First-principles data

## monoclinic AuAl (P21/m)
DFT (LDA) results
DOS near EF (about ±0.4 eV): 0.233 states/eV per atom

## orthorhombic MnVFeSi (Pmm2), superlattice with a 2 + 2 repeat
rMS-RPBEl results
DOS near EF (about ±0.4 eV): 0.808 states/eV per atom
spin polarization near EF: -15.67 %
highest spin magnetic moment among all atomic sites: 2.358 μ_B

## cubic Sc2B (Fd-3m)
DFT-PBEsol results
DOS near EF (about ±0.4 eV): 1.440 states/eV per atom

## hexagonal Hf2Zr2C2SeS (P-6m2), superlattice with a 1 + 1 repeat
WC results
DOS near EF (about ±0.4 eV): 0.223 states/eV per atom

## tetragonal Mg4Ta2Pd3Pt3 (P4/mmm), superlattice with a 1 + 1 repeat
DFT (LDA) results
DOS near EF (about ±0.4 eV): 0.449 states/eV per atom

## tetragonal Pd2Pt2CoNi (P4mm), superlattice with a 1 + 1 repeat
DFT-r2SCAN results
DOS near EF (about ±0.4 eV): 0.909 states/eV per atom
spin polarization near EF: -62.13 %
highest spin magnetic moment among all atomic sites: 2.283 μ_B

## MoWV8 (P4/m), 1 + 1 superlattice
WC results
DOS near EF (about ±0.4 eV): 1.348 states/eV per atom

## trigonal TaPtSe4 (P-3m1), superlattice with a 2 + 2 repeat
DFT (LDA) results
DOS near EF (about ±0.4 eV): 0.351 states/eV per atom

## Ti2Si (P4/nmm)
DFT-HSE06 results
DOS near EF (about ±0.4 eV): 0.669 states/eV per atom
isotropic shear modulus μ (Hill approximation): 39.64 GPa
VRH Young's modulus: 108.8 GPa
c11: 152.7 GPa
c12: 143.8 GPa
c13: 100.9 GPa

## tetragonal CdTiAl2 (P4/mmm)
DFT-r2SCAN results
DOS near EF (about ±0.4 eV): 0.354 states/eV per atom
isotropic shear modulus μ (Hill approximation): 70.92 GPa
VRH Young's modulus: 174.0 GPa
c11: 197.1 GPa
c12: 68.43 GPa
c13: 58.19 GPa

## orthorhombic ZrTiS2 (Pmmn), superlattice with a 2 + 2 repeat
OFR2 results
DOS near EF (about ±0.4 eV): 0.535 states/eV per atom

## Co10CuPd (P-6m2), 2 + 2 superlattice
DFT-PBEsol results
DOS near EF (about ±0.4 eV): 0.975 states/eV per atom
spin polarization near EF: -48.23 %
highest spin magnetic moment among all atomic sites: 1.680 μ_B

## tetragonal LaYC4 (P4/mmm), superlattice with a 1 + 1 repeat
DFT (LDA) results
DOS near EF (about ±0.4 eV): 0.300 states/eV per atom

## gamma-titanium aluminide (P4/mmm)
DFT-HSE06 results
DOS near EF (about ±0.4 eV): 0.587 states/eV per atom
isotropic shear modulus μ (Hill approximation): 84.68 GPa
VRH Young's modulus: 206.4 GPa
c11: 229.1 GPa
c12: 60.27 GPa
c13: 82.39 GPa
measured: TiAl (L1_0, P4/mmm): Young's modulus 173 GPa (298 K); TiAl (γ, P4/mmm): shear modulus 70.1 GPa

## trigonal Hf2Sn2S2Se5Te (P3m1), superlattice with a 4 + 4 repeat
r²SCAN-L results
DOS near EF (about ±0.4 eV): 0.141 states/eV per atom

## C15 TaCr2
MS2 results
DOS near EF (about ±0.4 eV): 0.954 states/eV per atom

## Hf2NiCu3AlGa (P3m1), 1 + 1 superlattice
SCAN results
DOS near EF (about ±0.4 eV): 0.415 states/eV per atom

## tetragonal SrPd2GaSi (P4/nmm)
optB88-vdW results
DOS near EF (about ±0.4 eV): 0.564 states/eV per atom

## InSb (P4/nmm)
BEEF-vdW results
DOS near EF (about ±0.4 eV): 0.353 states/eV per atom

## tetragonal Mo6MgCd (P-4m2), superlattice with a 2 + 2 repeat
DFT-PBEsol results
remark: doubtful: the average over energy may be far from the value at the Fermi level itself, and can even change the other way
DOS near EF (about ±0.4 eV): 0.763 states/eV per atom

## Sb3Te2 (R-3m)
DFT-HSE06 results
DOS near EF (about ±0.4 eV): 0.439 states/eV per atom

## tetragonal La2Rh4Si4ON (P4/mmm), superlattice with a 1 + 1 repeat
TM results
DOS near EF (about ±0.4 eV): 0.391 states/eV per atom

## La2ZnCdSi2 (Pc), 2 + 2 superlattice
DFT-r2SCAN results
DOS near EF (about ±0.4 eV): 0.556 states/eV per atom

## tetragonal ScZrN2 (P4/mmm)
optB88-vdW results
DOS near EF (about ±0.4 eV): 0.231 states/eV per atom